1. α-cristobalite SiO₂(101) surface with 2.4 OSi(CH3)3 and 2.4 OH groups per nm², O atom (in O3; bonded to O, and to C of the surface; accepting an H bond from O) of reacted O3 (turned into CH3O3 (with CH3 from the slab, on Si)), coverage 0.61 per nm²: r2SCAN on r2SCAN+rVV10 geometries (remark: one of several forms of this termination; other products may be lower; less sure, as electrons probably drifted into a level that the hole pulls down) Bader charge on core-ionised O, counting the hole's positive charge -0.32 e, adsorbate Bader electron gain in the core-hole state (overstates charge transfer) 0.36
2. a-Al₂O₃ functionalized with OH at 7.2 groups/nm², O atom (bonded to H and C, and to Al of the surface) of intact adsorbed MeOH, coverage 0.90 per nm²: r2SCAN on r2SCAN+rVV10 geometries (remark: one small patch, and a learned potential made the glass; the surface is metastable, as it has a lower form) initial-state Bader charge of O (no core hole) -1.24 e, Bader charge on core-ionised O, counting the hole's positive charge -0.79 e, adsorbate Bader electron gain in the core-hole state (overstates charge transfer) 0.12
3. hydroxylated monoclinic HfO2(-111), with 2.3 terminal OH and 2.3 bridging OH per nm², O atom (bonded to C, and to Hf of the surface) of intact adsorbed benzaldehyde, coverage 0.76 per nm²: r2SCAN on r2SCAN+rVV10 geometries initial-state Bader charge of O (no core hole) -1.20 e, Bader charge on core-ionised O, counting the hole's positive charge -0.73 e, adsorbate Bader electron gain in the core-hole state (overstates charge transfer) 0.15
4. a-InGaZnO₄ functionalized with OH at 6.9 groups/nm², surface O atom (bonded to H and Ga, and to Ga of the adsorbate; donating an H bond to O; 0.2 Å below the adsorbate-free surface's top heavy atom) beside intact adsorbed GaEt3, coverage 0.86 per nm²: r2SCAN on r2SCAN+rVV10 geometries (remark: one small patch, and a learned potential made the glass; the surface is metastable, as it has a lower form) initial-state Bader charge of O (no core hole) -1.33 e, Bader charge on core-ionised O, counting the hole's positive charge -0.83 e
5. monoclinic HfZrO₄ in Pc, substitutional Si on the Hf site next to an O interstitial, polar orthorhombic phase, Hf and Zr in alternate (001) planes, charge 0: r2SCAN Bader partial charge q on one oxygen atom lying 0.9 Å from the defect center -0.80 e, Bader partial charge q on one oxygen atom lying 1.9 Å from the defect center -0.72 e, Bader partial charge q on one oxygen atom lying 2.0 Å from the defect center -1.42 e, mean QTAIM charge q(O) of 2 atoms 2.1 Å from the centre of the defect -1.43 e, Bader partial charge q on one oxygen atom lying 2.2 Å from the defect center -1.45 e, Bader partial charge q on one oxygen atom lying 2.6 Å from the defect center -1.24 e
6. monoclinic ZrO2 in P21/c, Ge on Zr's site next to a vacancy of O, charge -2, on the O site with 3 Zr at 2.05 to 2.16 Å: r2SCAN (remark: the vacancy's electrons may be shared out unevenly) mean QTAIM charge q(O) of 2 atoms 3.1 Å from the centre of the defect -1.35 e, Bader partial charge q on one oxygen atom lying 3.2 Å from the defect center -1.39 e, mean QTAIM charge q(O) of 2 atoms 3.6 Å from the centre of the defect -1.31 e, Bader partial charge q on one oxygen atom lying 3.8 Å from the defect center -1.37 e, Bader partial charge q on one zirconium atom lying 4.0 Å from the defect center 2.66 e, Bader partial charge q on one zirconium atom lying 4.3 Å from the defect center 2.67 e
7. bixbyite In₂O₃ in Ia3̄, substitutional Ga on the In site next to F in an interstitial position, charge -1, on the In site with 6 O at 2.18 Å, atom: O with 1 Ga at 1.92 Å, 3 In at 2.18 to 2.37 Å and 1 F at 2.47 Å, 1.9 Å from the defect: r2SCAN ground-state partial charge on oxygen from Bader analysis -1.29 e, Bader charge difference Δq of O (defective minus pristine crystal) 0.00 e
8. Mo(110) surface with a 1/2 ML (2×1) oxygen overlayer in threefold sites, O atom (in CHO2; bonded to C, and to 2 Mo of the surface) of reacted HCOOH (split into CHO2 (on Mo) and H (on O)), coverage 0.89 per nm²: r2SCAN on r2SCAN+rVV10 geometries (remark: other products may be lower) initial-state Bader charge of O (no core hole) -1.22 e, Bader charge on core-ionised O, counting the hole's positive charge -0.76 e, adsorbate Bader electron gain in the core-hole state (overstates charge transfer) 0.58